Calculated properties

La4GeSbSe2 (P2/m); r2SCAN+rVV10; average Bader volume per La atom: 23.9 Å3; average Bader volume per Ge atom: 37.4 Å3; average Bader volume per Sb atom: 41.7 Å3; average Bader volume per Se atom: 35.1 Å3
CsNaFe9(PO4)6F2 (P-1); r2SCAN+U; average Bader volume per Cs atom: 30.8 Å3; average Bader volume per Na atom: 9.2 Å3; average Bader volume per Fe atom: 10.4 Å3; average Bader volume per P atom: 2.8 Å3; average Bader volume per O atom: 14.5 Å3; average Bader volume per F atom: 13.2 Å3
Ca2Rh2Ge (Fdd2); r²SCAN; average Bader volume per Ca atom: 14.4 Å3; average Bader volume per Rh atom: 26.9 Å3; average Bader volume per Ge atom: 21.7 Å3
LiSbBr4 (P2/m); r2SCAN+rVV10; average Bader volume per Li atom: 3.9 Å3; average Bader volume per Sb atom: 20.2 Å3; average Bader volume per Br atom: 37.2 Å3
Fe4Ni15Rh (P4/mmm); r²SCAN; average Bader volume per Fe atom: 10.1 Å3; average Bader volume per Ni atom: 11.0 Å3; average Bader volume per Rh atom: 14.3 Å3
Ra2YPuO6 (Fm-3m); r2SCAN+U; average Bader volume per Ra atom: 27.0 Å3; average Bader volume per Y atom: 12.0 Å3; average Bader volume per Pu atom: 14.2 Å3; average Bader volume per O atom: 14.8 Å3
ordered Mg0.75Zn0.25Pt3 (P4/mmm); r²SCAN; average Bader volume per Mg atom: 4.9 Å3; average Bader volume per Pt atom: 18.1 Å3; average Bader volume per Zn atom: 9.8 Å3
C6H6FeN3O2S (P-1); r2SCAN+rVV10; average Bader volume per Fe atom: 10.9 Å3; average Bader volume per C atom: 10.1 Å3; average Bader volume per O atom: 16.2 Å3; average Bader volume per N atom: 13.5 Å3; average Bader volume per H atom: 6.3 Å3; average Bader volume per S atom: 24.2 Å3
TlAgSe (Pnma); r²SCAN; average Bader volume per Tl atom: 27.4 Å3; average Bader volume per Ag atom: 20.1 Å3; average Bader volume per Se atom: 26.8 Å3
Tl2Ra2Ca3Cu4O12 (I4/mmm); r2SCAN+U; average Bader volume per Tl atom: 19.1 Å3; average Bader volume per Ra atom: 25.4 Å3; average Bader volume per Ca atom: 11.1 Å3; average Bader volume per Cu atom: 10.9 Å3; average Bader volume per O atom: 13.2 Å3
TiAg3 (P4/nmm); r²SCAN; average Bader volume per Ti atom: 14.0 Å3; average Bader volume per Ag atom: 18.1 Å3
RbMgCl3 (P63/mmc); r2SCAN+rVV10; average Bader volume per Rb atom: 27.7 Å3; average Bader volume per Mg atom: 5.3 Å3; average Bader volume per Cl atom: 31.1 Å3